compound & system & method & remark & square-wire resistivity at 295 K (5 nm wide) [μΩ cm] & square-wire resistivity at 295 K (10 nm wide) [μΩ cm] & square-wire resistivity at 295 K (20 nm wide) [μΩ cm] \\
\hline
AuCu3-type ScPd3 & (001) single crystal, transport along [100], fully diffuse surface scattering (p = 0) & r2SCAN + a Boltzmann size-effect model & not checked against measurements; its bulk resistivity comes from a calculation that missed its lab check & 27.0 & 19.0 & 14.9 \\